First-principles data

We ran DFT (r2SCAN) on BO3SbSr3 (space group P6_3/mmc, #194) and found that its average electron effective mass is 0.86 m_e.
When ILaO3Pb2 (space group Pmma, #51) is calculated with r2SCAN+rVV10, the magnetization M is 0.00 μ_B/atom.
When H–Ge2Si2–H (strain ε = −2.5%, electron concentration n_s = 2.2×10¹³ cm⁻²) is calculated with VASP (PBE, rigid bands), the energy-gap Stark shift is 108 meV, the gate bias voltage is 2.72 V and the CET is 1.70 nm.
We ran hybrid DFT (HSE06) on KNbS2 (space group P63/mmc) and found that its computed smallest direct gap is 1.54 eV.